Simulation summary

| Formula | System | Method | Remark | Initial-state Si 2p binding-energy shift from the perfect crystal (mean over 6 atoms 2.8 Å from the defect's centre) [eV] | Initial-state Si 2p binding-energy shift from the perfect crystal (mean over 5 atoms 4.0 Å from the defect's centre) [eV] | Initial-state Si 2p binding-energy shift from the perfect crystal (mean over 6 atoms 4.7 Å from the defect's centre) [eV] |
|---|---|---|---|---|---|---|
| elemental silicon | zinc–vacancy pair, charge 0 | DFT (r2SCAN) | such values missed their lab check; one k-point can split like atoms by about 0.3 eV; the frozen core may make Si's shifts 10 to 20% too large | 0.17 | -0.10 | 0.04 |